compound	space group	system	method	DOS within ~0.4 eV of E_F [states/eV per atom]
TiTe2	No. 166	neutral Te-on-Ti antisite defect, periodic cell with 36 atoms	HSE12s	0.296
YZr2N3	No. 164	Sc atom occupying a Zr lattice site, on 1 of 8 sublattice sites	DFT-PBEsol	0.261